Q: What does DFT-r2SCAN give for Ca2LiNS (No. 123)?
A: The formation energy is -1.43 eV/atom.

Task: estimate the DFT (LDA) result for In3AlSb4 (Pmm2).
Answer: formation energy -0.11 eV/atom

Q: What does HSE06+D3(BJ) give for Mo3TiS6Te2 (No. 156)?
A: The density of states within about 0.4 eV of the Fermi level is 0.110 states/eV per atom, the shear modulus (Hill average) is 44.15 GPa, the Young's modulus (Hill average) is 108.4 GPa, the elastic constant C11 is 216.8 GPa, the elastic constant C12 is 53.76 GPa and the elastic constant C13 is 14.21 GPa.

Q: What does DFT-r2SCAN give for Rb2VF4 (I4/mmm) (-1% biaxial strain in the (001) plane)?
A: The calculated band gap is 1.86 eV.

Task: estimate the DFT-r2SCAN result for CuPb2As3 (copper lead arsenide) (No. 9) (biaxially strained by +3% in the (010) plane).
Answer: lowest optical phonon at the zone centre (negative if imaginary) 38.52 cm⁻¹

Q: What does r2SCAN+rVV10 give for nickel diselenide (No. 164) (biaxially strained by -1.2% in the (0001) plane)?
A: The density of states within about 0.2 eV of the Fermi level is 0.432 states/eV per atom, the mean Fermi velocity is 4.926 10⁵ m/s, the energy relative to the unstrained cell is 3.209 meV/atom and the mean in-plane stress, positive in tension is -2.401 GPa.

Task: estimate the DFT-PBEsol result for CsKH2O2 (P1) (remark: doubtful: it relaxed to a cell whose proportions differ from the given one's by over 8%).
Answer: highest zone-centre vibration of the computed cell 3281 cm⁻¹ and energy of mixing from KHO and CsHO in the Cmc21 structure 22.63 meV/atom

Q: What does PET-MAD-S 1.6+D3(BJ) (machine-learned potential) give for Fr2TlScCl6 (francium thallium scandium chloride) (No. 225)?
A: The volume is 33.2 Å³/atom.

Task: estimate the MACE-MPA-0 (machine-learned potential) result for V2MoCr (Fm-3m) (-0.75% uniaxial strain along [110]).
Answer: energy relative to the unstrained cell 0.326 meV/atom and uniaxial stress, positive in tension -1.038 GPa

Q: What does PET-OMAD-S (machine-learned potential) give for Ca3LaPd2Zn4 intermetallic (No. 5)?
A: The bulk modulus is 56 GPa.

Task: estimate the DFT-r2SCAN result for Pb4SeTe3 (P4/mmm) (+3% biaxial strain in the (110) plane).
Answer: energy relative to the unstrained cell 20.40 meV/atom and mean in-plane stress, positive in tension 2.971 GPa

Task: estimate the SOGGA11 result for SrAlZn2Ga (Imm2).
Answer: formation energy -0.38 eV/atom